DyAlO$_3$ [R-3c, #167] by PBEsol → density 7.828 g/cm³, mean distance to the nearest neighbour 1.958 Å, lattice constant a 5.259 Å, mean distance from the Dy site to its 3 nearest neighbours 2.250 Å [experiment: DyAlO3 (perovskite, Pnma): density = 7.702 g/cm³ (from unit-cell volume)]
LiCdBi [F-43m] by PBEsol → density 6.932 g/cm³, mean distance to the nearest neighbour 2.945 Å, lattice constant a 6.801 Å, mean distance from the Bi site to its 8 nearest neighbours 2.945 Å
K$_2$GaYO$_4$ [P2/m, #10] by HSE06 → density 4.427 g/cm³, mean distance to the nearest neighbour 2.260 Å, lattice constant a 5.590 Å, lattice constant b 3.291 Å, lattice constant c 6.423 Å, β of the conventional cell 107.2 °
kesterite Cu2CdGeS4 [I-4] by r2SCAN → density 4.606 g/cm³, mean distance to the nearest neighbour 2.305 Å, lattice constant a 5.401 Å, lattice constant c 10.89 Å, mean distance from S to its 4 nearest neighbours 2.349 Å [experiment: Cu2CdGeS4 (orthorhombic, Pmn21): density = 4.6 g/cm³ (calculated from X-ray cell)]
Ti$_5$SnIn$_2$O$_2$ [I4/mmm, #139] by r2SCAN → density 6.420 g/cm³, mean distance to the nearest neighbour 2.284 Å, lattice constant a 5.802 Å, lattice constant c 9.522 Å, mean distance from Ti to its 2 nearest neighbours 2.067 Å, mean distance from Sn to its 2 nearest neighbours 2.819 Å
HfZr$_2$In$_9$ [Fmmm, #69] by r2SCAN → density 8.664 g/cm³, mean distance to the nearest neighbour 3.002 Å, lattice constant a 6.005 Å, lattice constant b 9.868 Å, lattice constant c 18.04 Å, mean distance from Zr to its 12 nearest neighbours 3.173 Å
BeZnTeSe [Cc, #9] by HSE06 → density 5.178 g/cm³, mean distance to the nearest neighbour 2.359 Å, lattice constant a 8.030 Å, lattice constant b 8.030 Å, lattice constant c 6.836 Å, β of the conventional cell 125.2 °
MgCuP [P4/nmm] by r2SCAN → density 4.410 g/cm³, mean distance to the nearest neighbour 2.483 Å, lattice constant a 3.822 Å, lattice constant c 6.125 Å, shortest distance from Cu to another atom 2.440 Å
Ta$_2$Ru$_6$AlZn$_3$ [I4mm, #107] by r2SCAN → density 11.63 g/cm³, mean distance to the nearest neighbour 2.624 Å, lattice constant a 4.379 Å, lattice constant c 17.74 Å, mean distance from Al to its 14 nearest neighbours 2.806 Å, mean distance from Zn to its 14 nearest neighbours 2.804 Å
AlSe [R-3m, #166] by r2SCAN+D3(BJ) → density 3.528 g/cm³, mean distance to the nearest neighbour 2.445 Å, lattice constant a 3.751 Å, lattice constant c 24.55 Å, shortest distance from Al to another atom 2.445 Å
MgGdCu$_2$ [Fm-3m, #225] by PBEsol → density 7.158 g/cm³, mean distance to the nearest neighbour 2.854 Å, lattice constant a 6.592 Å, mean distance from the Gd site to its 8 nearest neighbours 2.854 Å
ordered CuAl$_{0.5}$Ga$_{0.5}$Cl$_4$ [C2, #5] by HSE06 → density 2.498 g/cm³, mean distance to the nearest neighbour 2.203 Å, lattice constant a 8.208 Å, lattice constant b 10.01 Å, lattice constant c 8.208 Å, β of the conventional cell 90.02 °